DFT results

1. N-for-O substitution near the interface of a-SiO2 capping a-InGaZnO4 (model 2), 1.5 Å into the amorphous InGaZnO4 from interface 1: r2SCAN (remark: one site in one model; a metastable level in HSE06; the glass itself may hold the carrier; a nearby site is lower; a lower state of another sort isn't counted; includes a wider rearrangement of the stack; an unsure charge correction; the same calculation in HSE06 missed its lab check) +3/+2 CTL referenced to the VBM of amorphous InGaZnO4 0.20 eV